DFT results

Q: What does RPBE give for a Ge2O≡Si• center near the interface of HfO$_2$/SiO$_2$ with Si$_{0.75}$Ge$_{0.25}$(001) coherently strained to Si (0.4 Å into the Si0.75Ge0.25 from interface 4, the lower (001) face of Si0.75Ge0.25 against SiO2, total charge 0, reaction: Si-H + H2S → Si-SH + H2) (remark: one path at one site in one model; the products have a lower arrangement; not checked against measurements)?
A: The reverse barrier is 1.08 eV and the E$_{FS}$ − E$_{IS}$ is 0.35 eV.

Task: estimate the r2SCAN+rVV10 result for layered hexagonal phase of AlN containing gallium at 16.7% and lutetium at 16.7% of the cation sites, constrained to stay flat (unstressed, disorder represented by a single Al$_{32}$Ga$_8$Lu$_8$N$_{48}$ quasirandom cell).
Answer: mean q$_B$(Al) 2.51 e, mean q$_B$(Ga) 1.68 e, mean q$_B$(Lu) 1.93 e and mean q$_B$(N) -2.27 e

Q: What does HISS give for a Si dangling bond (backed by three O) near the interface of SiO2 on Si0.75Ge0.25(110) strained to Si (4.3 Å into the amorphous SiO2 from interface 2, total charge 0, reaction: Si-H → bare Si + H on a nearby anion) (remark: one path at one site in one model; the products have a lower arrangement; the same calculation in HSE06 missed its lab check)?
A: The reverse barrier is 0.85 eV and the E$_{FS}$ − E$_{IS}$ is 3.25 eV.

Task: estimate the HSE06 result for a Fe substitutional on Ti (FeTi) in rutile titanium dioxide (M$_{tot}$ = 4 μ_B at q = 0, M$_{tot}$ = 5 μ_B at q = -1) (remark: depends on the cell's size; from an extrapolated curve; such barriers missed their lab check, and real ones can be far lower).
Answer: ΔE$_b$ for e⁻ capture (Marcus), initial charge state 0 0.52 eV

Task: estimate the RPBE//rev-vdW-DF2 result for CH$_3$OH(ads) → CH$_2$OH(ads) + H(ads) on acetylacetonate-covered Mo(321) (1.8 ligands/nm²) (1.67 nm² cell, acac: acetylacetonate) (remark: the layer has a lower arrangement that the search missed).
Answer: reaction barrier measured from the adsorbed reactant 0.92 eV and reverse activation barrier from the separately adsorbed products 0.97 eV

Q: What does PBE0-D3(BJ)//ωB97X-D3(BJ) give for the reaction Ti(CH$_3$)Cl$_3$(g) + Si$_2$Cl$_6$(g) → Ti(SiCl$_3$)Cl$_3$(g) + SiCl$_3$CH$_3$(g) (remark: not checked against measurements)?
A: The ΔH of reaction at 298 K is -20.3 kJ/mol.

Q: What does r²SCAN give for an O vacancy with added N near the interface of amorphous HfO2 on amorphous In2O3 (5.4 Å into the amorphous HfO2 from interface 1) (remark: one site in one model; a nearby site is lower; a lower state of another sort isn't counted; a lower structure may be missing; the passivant doesn't stay bonded at the defect; includes a wider rearrangement of the stack; an unsure charge correction; not checked against measurements)?
A: The energy change on passivation, atoms exchanged with N$_2$ molecules, Fermi level at midgap of amorphous In$_2$O$_3$ (negative if exothermic) is 1.44 eV.

Q: What does transition-state theory on r2SCAN+rVV10 give for Ti/Ir(100), single adatom at a close-packed step (remark: this method missed its lab check on barriers)?
A: The step-down hop rate per path at 25 °C is 5.4e-15 s⁻¹, the step-down hop rate per path at 100 °C is 1.3e-09 s⁻¹, the step-down hop rate per path at 250 °C is 0.0018 s⁻¹ and the step-down hop rate per path at 400 °C is 4.6 s⁻¹.